Computed values

tetragonal Ca1 P2 Si1 (P41212)
functional: DFT (r2SCAN)
energy separation ΔE to the next valence band: 0.00 eV

orthorhombic Al2 Ni1 Sc1 (Cmcm)
functional: DFT (r2SCAN)
bare plasma frequency ω_pl: 4.03 eV
rms Fermi velocity ⟨v_F²⟩^(1/2): 4.92 ×10⁵ m/s
ρλ: 16.1 ×10⁻¹⁶ Ω m²
lowest plasma frequency ω_p: 3.10 eV
largest intraband plasma frequency: 4.83 eV
best-axis ρλ: 11.8 ×10⁻¹⁶ Ω m²

double perovskite Sr2NiTeO6 (C2/m)
functional: r2SCAN+U
n(O 2p) per atom summed over filled states: 5.2
occupied O 2p band center relative to the valence band maximum: -2.10 eV

trigonal Mo4 Ti2 V3 (P-3m1)
functional: DFT (r2SCAN)
average partial charge on titanium by Bader partitioning: 1.09 e
average partial charge on vanadium by Bader partitioning: 0.47 e
average partial charge on molybdenum by Bader partitioning: -0.90 e

rhombohedral Ca1 Hf3 Na2 O8 (R3m)
functional: DFT (r2SCAN)
electron effective mass m*: 1.20 mₑ

monoclinic As2 Mn1 O7 Zn1 (P21/c)
functional: r2SCAN+U
modulus of rigidity (G): 41.1 GPa
elastic modulus: 110 GPa
Poisson coefficient: 0.34
mass per unit volume: 4.71 g/cc
hydrostatic bulk modulus: 115 GPa
A^U: 0.52

K2NpHfO6 (Fm-3m)
functional: DFT (r2SCAN)
theoretical smallest direct gap: 2.13 eV
theoretical band gap with SOC: 1.88 eV

tetragonal As2 In1 O8 Y1 (I-4m2)
functional: DFT (r2SCAN)
modulus of rigidity (G): 59.7 GPa
elastic modulus: 157 GPa
Poisson coefficient: 0.32
mass per unit volume: 5.28 g/cc
hydrostatic bulk modulus: 136 GPa
A^U: 1.8